Simulation summary

1. InW3 [Fm-3m]: GGA-PBE (remark: doubtful: it includes the strain energy of another functional's geometry) mixing enthalpy (reference states: W and In, both in space group Im3̄m) 631.8 meV atom⁻¹
2. In₃W [Fm3̄m, no. 225]: PET-MAD-S 1.6 (machine-learned potential) (remark: doubtful: the cell and its end members may not have kept one structure) mixing enthalpy (reference states: W and In, both in space group Im3̄m) 848.5 meV atom⁻¹